Calculated properties

Crystal; Symmetry; System; Functional; Remark; Result
amorphous HfO2 with 6.7 OH per nm²; -; "reaction O-[C4H12NSi]* + Hf(OtBu)4 → O-Hf(OtBu)3* + [C4H12NSi]OtBu (Hf(OtBu)4 = tetrakis(tert-butoxo)hafnium) at a full inhibitor layer of bis(dimethylamino)dimethylsilane (bound by SiMe2(NMe2)2 + H* → SiC4H12N* + C2H7N; 1.7 per nm²), 1.19 nm² cell"; optB88-vdW//r2SCAN+rVV10; "not checked against measurements; one patch of a glass that a learned potential made"; reaction energy (from the separated reactants to the adsorbed products) -0.56 eV
gaseous Mo(OAc)3; -; name: tris(acetato)molybdenum; ωB97X-D3(BJ); -; "Mo-O distance (center to ligand) 2.136 Å; smallest O-Mo-O angle 61 degrees; largest O-Mo-O angle 163 degrees"
Ga-doped wurtzite Al₀.₇₅Sc₀.₂₅N with Ga on 16.7% of cation sites; -; zero pressure, one Al₂₈Sc₁₂Ga₈N₄₈ SQS, single-domain state; DFT (PBEsol); not checked against measurements; "elastic constant C11 306 GPa; elastic constant C12 143 GPa; elastic constant C13 124 GPa; elastic constant C33 239 GPa; elastic constant C44 92 GPa"
AlH₂(N(CH₃)₃)(a) → AlH(N(CH₃)₃)(a) + H(a) on RhAl (110) with Al/Rh termination; -; -; harmonic transition-state theory on optB88-vdW//rev-vdW-DF2; the same calculation in rev-vdW-DF2 missed its lab check on barriers; "log10 of the forward rate constant in s⁻¹ (200 °C) 12.5; log10 of the forward rate constant in s⁻¹ (300 °C) 12.6; log10 of the forward rate constant in s⁻¹ (400 °C) 12.7; log10 of the backward rate constant in s⁻¹ (300 °C, per site at unit coverages) 12.3"
the reaction WCl6* → WCl5* + Cl* on Si-terminated tetragonal WSi2(112); -; -; harmonic transition-state theory on rev-vdW-DF2; "this method missed its lab check on barriers; the barrier may be too low, as DFT didn't follow the whole path"; "log10 of the forward rate constant in s⁻¹ (200 °C) 12.2; log10 of the forward rate constant in s⁻¹ (300 °C) 12.3; log10 of the forward rate constant in s⁻¹ (400 °C) 12.3; log10 of the backward rate constant in s⁻¹ (300 °C, per site at unit coverages) -1.2; log10 of the reaction probability per collision from the gas (300 °C) 0.0"
O vacancy with 2 added H atoms near the monoclinic HfO₂(001)/amorphous SiO₂ interface; -; interface 2, 0.5 Å deep in the monoclinic HfO₂; DFT (r2SCAN); "one site in one model; includes a wider rearrangement of the stack; not checked against measurements"; "binding energy (positive if bound) relative to 2 separate atoms of interstitial H 3.2 Å into the amorphous SiO2 (Fermi level at mid-gap of monoclinic HfO2) 0.40 eV; binding energy (positive if bound) relative to 2 separate atoms of interstitial H 3.2 Å into the amorphous SiO2 (Fermi level at the CBM of monoclinic HfO2) 2.28 eV"
cleavage of the Si–O bond by aqueous F⁻ in the Si(OSiH₃)₂(OH)-OH cluster model of SiO₂; -; 3 additional explicit water molecules, 1 M etchant, associative mechanism; ωB97M-V/C-PCM//B3LYP-D4; "this method missed its lab check; the change with temperature is unreliable"; log10 of the Eyring rate per bond in s⁻¹ (80 °C, 1 mol/L of etchant) -0.4
amorphous Ga-Zn oxide (Ga:Zn = 1:1); -; "O atom (bonded to 1 Ga and 2 Zn; 3.68 Å from the defect) at an O vacancy (charge +2; the missing O was bonded to 1 Ga and 2 Zn; nearest metals Ga at 1.8 Å, Zn at 2.1 Å, Zn at 2.2 Å, Ga at 3.2 Å and Zn at 3.5 Å)"; DFT (r2SCAN); "not checked against measurements; a learned potential made the glass; without the cell's charged background, about 0.2 eV higher per unit of positive charge; with the core hole its sign may differ"; "initial-state O 1s binding-energy shift (relative to its element's mean in the defect-free film) -0.42 eV; initial-state O 1s binding-energy shift (relative to the same atom without the defect) -0.10 eV"
ceria (CeO2); Fm-3m; interstitial Ti; DD-RSH-CAM; this charge state isn't settled; "distance from the Ti atom to its nearest neighbour, O (charge +5) 1.82 Å; distance from the Ti atom to its nearest neighbour, O (charge +4) 1.84 Å; distance from the Ti atom to its nearest neighbour, O (charge +2) 2.24 Å"
reduced-density amorphous InGaZnO₄ (ρ = 5.53 g cm⁻³); -; "O atom (bonded to 2 In, 1 Ga and 1 Zn; 3.07 Å from the defect) at an O vacancy (charge 0; the missing O was bonded to 2 In and 2 Zn; nearest metals In at 1.6 Å, In at 1.9 Å, Zn at 2.4 Å, Zn at 3.1 Å and Ga at 3.6 Å)"; LAK on r2SCAN geometries; "such values missed their lab check; a learned potential made the glass"; quadrupole coupling C_Q of ¹⁷O 3.84 MHz
V_O in amorphous In-Ga-Zn-O (In:Ga:Zn = 1:1:2 at. ratio); -; site average, E_F at the conduction-band edge, referenced to ½O₂; HSE06 (relaxed in HSE06); "a learned potential made the glass; not checked against measurements; some of its traps are shallow in r2SCAN, and may ionise in a larger cell"; formation energy (charge 0) 3.48 eV
N dangling bond bonded to three Ga in the Al₂O₃/GaN(0001) interfacial region; -; 1.0 Å into the GaN from interface 2, the N face, (000-1), of GaN against Al2O3, total charge 0, reaction: N• + H2 → N-H + H; hybrid DFT (HSE06); "one path at one site in one model; the start is hardly a minimum; not checked against measurements"; "forward barrier 0.00 eV; reaction energy (final less initial state) -0.55 eV"
gaseous Cu(acac)(NH3)⁻; -; doublet, in loosely held pieces, anion of: (acetylacetonato)(ammine)copper; ωB97X-D3(BJ); the ion is at best metastable; zero-point energy 4.007 eV
fragmentation pathway [BiF₃]⁺ → BiF₂ + [F]⁺ (gas phase); -; -; ωB97M-V//ωB97X-D3(BJ); not checked against measurements; dissociation energy at 0 K 9.33 eV
aqueous cleavage of the Si-C bond of Si(OH)3-CH=CH2 (a cluster model of a low-k film, as made or after a plasma) by F⁻; -; 3 additional explicit water molecules, 1 M etchant, associative mechanism; ωB97M-V/SMD//B3LYP-D4; this method missed its lab check; "Gibbs energy of the reactant complex relative to the separated reactants (25 °C) 17.7 kJ/mol; Gibbs energy of the first transition state relative to the separated reactants (Si-F forms, 25 °C) 51.6 kJ/mol; Gibbs energy of the intermediate relative to the separated reactants (adduct, 25 °C) 40.7 kJ/mol; Gibbs energy of the second transition state relative to the separated reactants (Si-C breaks and 2 H transfers, 25 °C) 141.2 kJ/mol; Gibbs energy of the product complex relative to the separated reactants (25 °C) -63.8 kJ/mol"
the gas-phase dissociation CFCl3 → CFCl2 + Cl; -; -; ωB97M-V//ωB97X-D3(BJ); not checked against measurements; bond dissociation energy at 0 K 3.24 eV
CCHCHCHCHC(ads) → CHCHCHC(ads) + CHC(ads) on Mo(110); -; -; rev-vdW-DF2; this method missed its lab check; activation barrier from the adsorbed reactant 0.53 eV
gas-phase ion-pair formation e⁻ + HfMe(NMe2)2 → HfMe(NMe2)⁺ + NMe2⁻ + e⁻; -; -; r2SCAN-D4//ωB97X-D3(BJ); not checked against measurements; thermochemical threshold energy at 0 K 9.43 eV
AlN; P63mc; threading screw (c-type) dislocation, Burgers vector [0001], line along [0001], core structure: double 6 ring, with bonds between like atoms, dipole array with cores 19 Å apart; HSE06 on r2SCAN geometries; not checked against measurements; line energy (core and elastic parts) 4.609 eV/Å
clean, 2×1-reconstructed (001) face of silicon; -; band of the rock of SbH2 bonded to Si (one mode per cell) at the reacting site after the step SbH3(g) → SbH2* + H* (at the two atoms of one dimer (bare Si and bare Si)), 2.4 nm² surface cell; r2SCAN+rVV10; "not checked against measurements; this method's intensities are noisy on Si and Ge, and weak ones by twofold or more; the product may have lower forms"; infrared intensity (per cell, field normal to the surface) 3.7 km/mol
SiClOC(CH₃)(CHC(CH₃)(O))/CoSi(100) (Co/Si termination); -; -; r2SCAN+rVV10//rev-vdW-DF2; "the same calculation in rev-vdW-DF2 missed its lab check; the slab's lower magnetic state isn't used"; formation energy (against CH4(g), H2O(g), SiH4(g), HCl(g) and H2(g)) 2.12 eV
ZnO; P6₃mc; wurtzite phase, under pure shear stress on the (112̄2) plane in the [1̄1̄23] direction; DFT (r2SCAN); -; lowest phonon frequency (over a small supercell's wavevectors without the translations, negative if imaginary, at 21% shear strain) 1.60 THz
gaseous Mo(NtBu)2Br2⁻; -; doublet, anion of: dibromobis(tert-butylimido)molybdenum; ωB97X-D3(BJ); -; N-Mo-N angle 114 degrees
bare TiN(100); -; "reaction SiMe3(NEt2) → C7H18NSi* + H* (by C-H scission, with the H going to the surface's N; SiMe3(NEt2) = (diethylamino)trimethylsilane), 1.16 nm² cell, gas at 10 Pa"; transition-state theory on r2SCAN+rVV10; "this method missed its lab check on sticking probabilities; with estimated vibrations"; "log10 of the prefactor of the reaction from the adsorbed state in s⁻¹ (250 °C) 12.2; log10 of the rate constant of the reaction from the adsorbed state in s⁻¹ (250 °C) 2.2"